First-principles data

intermetallic Cu2Ag7 (P-31m) / MACE-MPA-0 (machine-learned potential) / G_VRH: 27.19 GPa / Young's modulus (Voigt–Reuss–Hill average): 74.01 GPa / elastic stiffness c11: 136.6 GPa / elastic stiffness c12: 71.07 GPa / elastic stiffness c13: 60.28 GPa / elastic stiffness c33: 143.8 GPa
Fe7InC2 (iron indium carbide) (Fm-3m) / SevenNet-l3i5 (machine-learned potential) / G_VRH: 74.98 GPa / Young's modulus (Voigt–Reuss–Hill average): 204.5 GPa / elastic stiffness c11: 388.5 GPa / elastic stiffness c12: 181.1 GPa / elastic stiffness c44: 60.21 GPa / max. Γ phonon freq. (computed cell): 648.1 cm⁻¹
MgZr2N (magnesium zirconium nitride) (R3m) / PET-MAD-S 1.6 (machine-learned potential) / G_VRH: 47.90 GPa / Young's modulus (Voigt–Reuss–Hill average): 123.1 GPa / elastic stiffness c11: 191.6 GPa / elastic stiffness c12: 61.74 GPa / elastic stiffness c13: 50.05 GPa / elastic stiffness c33: 156.2 GPa
intermetallic PuTa2Rh9 (P-3m1) / PET-OMat-S (machine-learned potential) / G_VRH: 130.3 GPa / Young's modulus (Voigt–Reuss–Hill average): 332.0 GPa / max. Γ phonon freq. (computed cell): 233.4 cm⁻¹ / E_mix (ref. PuRh3 and TaRh3, both Pm-3m): 72.53 meV per atom / Poisson's ratio (Voigt–Reuss–Hill average): 0.274 / polycrystalline longitudinal sound velocity: 5.460 km s⁻¹
Hg3S2Se (P3m1) / PBEsol / G_VRH: 14.91 GPa / Young's modulus (Voigt–Reuss–Hill average): 41.13 GPa / elastic stiffness c11: 82.20 GPa / elastic stiffness c12: 46.36 GPa / elastic stiffness c13: 41.22 GPa / elastic stiffness c33: 89.29 GPa
Zr2Ni2GaSb (zirconium nickel gallium antimonide) (I-42d) / MACE-MPA-0 (machine-learned potential) / G_VRH: 70.20 GPa / Young's modulus (Voigt–Reuss–Hill average): 180.2 GPa / elastic stiffness c11: 236.3 GPa / elastic stiffness c12: 91.25 GPa / elastic stiffness c13: 87.96 GPa / elastic stiffness c33: 238.9 GPa
Ti2WNi (Cmmm) / EAM (force field) / G_VRH: 64.85 GPa / Young's modulus (Voigt–Reuss–Hill average): 171.7 GPa / elastic stiffness c11: 227.1 GPa / elastic stiffness c12: 131.7 GPa / elastic stiffness c13: 140.4 GPa / elastic stiffness c33: 188.9 GPa
Cd4Hg6Se4Te5S (Pm) / Stillinger-Weber (force field) / G_VRH: 19.42 GPa / Young's modulus (Voigt–Reuss–Hill average): 51.23 GPa / max. Γ phonon freq. (computed cell): 345.8 cm⁻¹ / E_mix (ref. Cd2Hg3Se2Te3 and Cd2Hg3Se2S3, both R3m): -1.919 meV per atom / Poisson's ratio (Voigt–Reuss–Hill average): 0.319 / polycrystalline longitudinal sound velocity: 3.183 km s⁻¹
Sr2Sb2O2Te3 (C2/m) / MACE-MPA-0+D3(BJ) (machine-learned potential) / G_VRH: 22.16 GPa / Young's modulus (Voigt–Reuss–Hill average): 55.84 GPa / max. Γ phonon freq. (computed cell): 575.5 cm⁻¹ / Poisson's ratio (Voigt–Reuss–Hill average): 0.260 / polycrystalline longitudinal sound velocity: 3.419 km s⁻¹ / isotropic aggregate VS: 1.947 km s⁻¹
BaBi2As (barium bismuth arsenide) (C2/m) / MACE-MPA-0 (machine-learned potential) / G_VRH: 9.54 GPa / Young's modulus (Voigt–Reuss–Hill average): 25.80 GPa / max. Γ phonon freq. (computed cell): 197.0 cm⁻¹ / E_mix (ref. BaAs3 and BaBi3, both C2/m): 70.25 meV per atom / Poisson's ratio (Voigt–Reuss–Hill average): 0.352 / polycrystalline longitudinal sound velocity: 2.381 km s⁻¹
Ba2LuScAu2Te6 (C2/m) / SevenNet-l3i5 (machine-learned potential) / G_VRH: 11.13 GPa / Young's modulus (Voigt–Reuss–Hill average): 29.98 GPa / max. Γ phonon freq. (computed cell): 180.3 cm⁻¹ / Poisson's ratio (Voigt–Reuss–Hill average): 0.347 / polycrystalline longitudinal sound velocity: 2.571 km s⁻¹ / isotropic aggregate VS: 1.246 km s⁻¹
ScGeNbO6 (P42nm) / MACE-MPA-0 (machine-learned potential) / G_VRH: 91.17 GPa / Young's modulus (Voigt–Reuss–Hill average): 233.8 GPa / elastic stiffness c11: 234.1 GPa / elastic stiffness c12: 146.8 GPa / elastic stiffness c13: 122.3 GPa / elastic stiffness c33: 386.4 GPa